Calculated properties

| crystal | space group | case | theory | remark | result |
|---|---|---|---|---|---|
| bulk SnF4 | I4/mmm | etch reaction SnF4(s) + 3 HCOOH(g) → SnF(HCOO)3(g) + 3 HF(g) | HSE06-D3(BJ)//r²SCAN+rVV10 | only r2SCAN+rVV10 has a lab check's verdict | overall reaction energy per atom removed 1.33 eV |
| Ge | Fd-3m | ordered alloy with Sb on 1 of 16 Ge sites, neutral Ge15Sb cell of symmetry R3m | GGA-PBEsol | - | mean lattice constant a (of the host's cell) 5.759 Å |
| reaction Mo(HN(CH3)2)(N(CH3)2)2(NH2)* → Mo(N(CH3)2)2(NH2)* + HN(CH3)2* on Mo/N-terminated β-Mo2N(001) | - | - | optB88-vdW//rev-vdW-DF2 | this method puts whole depositions too far uphill | reaction energy (each species adsorbed separately) -0.44 eV |
| short-circuited capacitor of tetragonal P4mm KNbO₃(001) with Ru-terminated RuAl(001) electrodes | - | 16 cation planes thick, ending in NbO2 below and KO above, CsCl-type RuAl strained to fit the film, abrupt single-domain model, polarized toward the top interface, planes counted from the interface that the polarization points away from | r²SCAN+rVV10 | not checked against measurements; the electrode is strained by up to 5.8% | out-of-plane polar cation-anion offset in cation plane 7 0.11 Å; out-of-plane polar cation-anion offset in cation plane 8 0.06 Å; out-of-plane polar cation-anion offset in cation plane 9 0.11 Å; out-of-plane polar cation-anion offset in cation plane 10 0.06 Å; out-of-plane polar cation-anion offset in cation plane 11 0.11 Å; out-of-plane polar cation-anion offset in cation plane 12 0.06 Å |
| Pt2Al3 | P-3m1 | free-standing 1.04 nm thick (0001) film, 10 atomic layers, both faces Al-terminated and cut 0.97 Å above the next Pt layer, 300 K, current along [11-20] | PBEsol + non-self-consistent spin-orbit coupling on rescaled r²SCAN geometries | not checked against measurements | ballistic conductance per width (Fermi level shifted by -0.2 eV) 7.17 G₀/nm; ballistic conductance per width (Fermi level shifted by -0.1 eV) 6.65 G₀/nm; ballistic conductance per width (Fermi level shifted by +0.1 eV) 5.56 G₀/nm; ballistic conductance per width (Fermi level shifted by +0.2 eV) 5.31 G₀/nm |
| gas-phase dissociative electron attachment e⁻ + WO2(NEt2)2 → WO(NEt2)2 + O⁻ | - | - | r²SCAN-D4//ωB97X-D3(BJ) | not checked against measurements | thermochemical threshold energy at 0 K 5.98 eV |
| reaction Hf(NH2)(Cp)* + H* → Hf(NH2)* + CpH* on Hf/N-terminated HfN(100) | - | - | RPBE//rev-vdW-DF2 | close to its periodic image, so may depend on the cell's size; a lower minimum lies just before the saddle; only an estimate, as no saddle converged | activation barrier from the separately adsorbed reactants 2.24 eV |
| a shorted capacitor of polar (Pca21) Hf0.5Zr0.5O2 (001) between Ta-ended TaN(111) electrodes | - | 8 cation planes thick, ordered alloy, rock-salt TaN strained to fit the film, abrupt single-domain model, polarization counted from cubic fluorite, with 1/2 O removed and 1/2 N added for each outermost cation at its top interface | LDA on r²SCAN+rVV10 geometries | not checked against measurements; an electrode reconstructed; a band edge is near the Fermi level in r2SCAN+rVV10, so carriers may spill into the film; electrons in the film probably pin an interface's barrier | difference between the polarities in the two interfaces' mean electron barrier (polarized up minus down) -0.88 eV |
| initially clean TiN(100) with 8.4 H atoms added per nm² | - | recoil ejection of TiH from the surface, kick along the outward normal to the group TiH as a whole, which has 4 Ti-N and 1 Ti-H bonds to the surface and whose Ti lies 2.78 Å below the highest atom, 0.71 nm² cell at 0 K, one trajectory after a recoil of 8.8 eV | r²SCAN molecular dynamics | - | force pulling the TiH back (at 108.99 fs) 0.50 eV/Å; force pulling the TiH back (at 138.99 fs) 0.34 eV/Å; force pulling the TiH back (at 174.99 fs) 0.25 eV/Å; force pulling the TiH back (at 216.99 fs) 0.16 eV/Å |
| Al3Ir | P63/mmc | free-standing 0.95 nm diameter [2-1-10] nanowire, 20 atoms per repeat, as Al15Ir5 | PBEsol + non-self-consistent spin-orbit coupling on rescaled r²SCAN geometries | - | density of states at the Fermi level 0.405 states/(eV atom) |
| theta-Al₂O₃ | - | Si_Al, charge +1, Cs symmetry, atom: the defect's Si, with 4 O as neighbours | RPBE at r²SCAN's lattice | - | single-atom (Einstein) wavenumber (stiffest axis, with all other atoms held) 667 cm-1 |
| SiCl₄_ad on the Si termination of tetragonal WSi₂(112) already bearing Br adatoms at an areal density of 6.4 nm⁻² | - | 1.24 nm² cell | rev-vdW-DF2 | this method missed its lab check on clean surfaces; the surface itself rearranges; the layer rearranges into a lower form than its reference; the layer has a lower arrangement that the search missed | adsorption energy (negative if bound) -0.26 eV; change in adsorption energy from the clean surface (positive if weaker) 0.15 eV |
| oxygen interstitial near the heterointerface of an amorphous Al₂O₃ film on amorphous InGa₃Zn₂O₈ | - | 2.2 Å into the amorphous InGa3Zn2O8 from interface 1, bonded to 1 Al + 1 In + 1 Zn at charge +2, bonded to 2 Al + 1 Ga + 1 Zn at charge -2 | HSE | one site in one model; the defect moves or rebonds away from this site; its depth differs with its charge | net spin moment (charge state -2) 0.00 μB; length of the O atom's shortest bond, to Al (charge state -2) 1.892 Å; intrinsic atomic orbital (IAO) charge of the O atom (charge state -2) -0.96 e |
| the reaction NiO(tmeda)* → NiO* + tmeda* on Ni(111) | - | tmeda: tetramethylethylenediamine | RPBE//rev-vdW-DF2 | this method puts whole depositions too far uphill | reaction energy (each species adsorbed separately) 1.65 eV |
| the transition state of the gas-phase protolysis TiCl3I + HI → TiCl2I2 + HCl | - | singlet path | ωB97X-D3(BJ) | - | Ti-Cl distance (breaking bond) 2.41 Å; Ti-Cl Mayer bond order (breaking bond) 0.71; H-I distance (breaking bond) 1.83 Å; H-I Mayer bond order (breaking bond) 0.52; Ti-I distance (forming bond) 2.85 Å; Ti-I Mayer bond order (forming bond) 0.65 |
| amorphous In-Ga-Zn oxide (In:Ga:Zn = 1:2:1) | - | Ga atom (bonded to 5 O; 3.01 Å from the defect) at an O vacancy with one H 2.3 Å away (charge -1; as H on metal; the missing O was bonded to 1 In, 2 Ga and 1 Zn; the metals nearest to the vacant site are Ga at 1.6 Å, In at 1.7 Å, Ga at 2.5 Å, Zn at 2.6 Å and In at 3.7 Å) | r²SCAN | not checked against measurements; a learned potential made the glass; metals trap two of the electrons, and in HSE06 such forms are almost never as stable as charge +1; without the cell's charged background, about 0.2 eV higher per unit of positive charge; with the core hole its sign may differ | initial-state Ga 1s binding-energy shift (relative to its element's mean in the defect-free film) -0.07 eV; initial-state Ga 1s binding-energy shift (relative to the same atom without the defect) -0.30 eV |